First-principles data

With ωB97X-D3(BJ), we obtain for the transition state of the gas-phase protolysis TaH2(CH3O)Cp2 + CH3OH → TaH(CH3O)2Cp2 + H2 (singlet path) a H-H distance (forming bond) of 1.00 Å and a H-H Mayer bond order (forming bond) of 0.38.
Calculations on the transition state for conversion of SiH2FN(CH3)2 and HF into SiHF2N(CH3)2 and H2 by homogeneous vapor-phase protonolysis (singlet pathway) with ωB97X-D3(BJ) yield a H-H distance (forming bond) of 0.98 Å and a H-H Mayer bond order (forming bond) of 0.45.
Calculations on the reactant complex of the gas-phase protolysis AlH(CH3)2 + CH3CH2OH → Al(CH3CH2O)(CH3)2 + H2 (singlet) with ωB97X-D3(BJ) yield a H-H distance (bond that the reaction forms) of 2.66 Å and a H-H Mayer bond order (bond that the reaction forms) of 0.00.